Ba2Sr2Au2O (I4/mmm); MACE-MPA-0 (machine-learned potential) (remark: doubtful: the cell and its end members may not have kept one structure); energy of mixing from Ba4Au2O and Sr4Au2O in the I4/mmm structure: 72.89 meV/atom